DFT results

DFT (LDA) gives trigonal S2 Se2 Sn1 Zr1 in P3m1, No. 156 (ε_biax = -1.2% in the (0001) plane) an electron effective mass m* of 0.38 m_e.
DFT (PBEsol) predicts that tetragonal Al2 Ir1 Mn2 Pt1 Rh2 in P-4m2, No. 115 (P-4m2 configuration, 67% heteroatomic pairs) has a N(E) within ~0.4 eV of E_F of 0.393 states/eV per atom, a spin polarisation in the vicinity of the Fermi level of 47.30 %, a largest local magnetic moment (spin contribution) of 3.603 μ_B and a ΔE relative to the P-4m2 ordered structure (100% unlike pairs) of 8.645 meV atom⁻¹.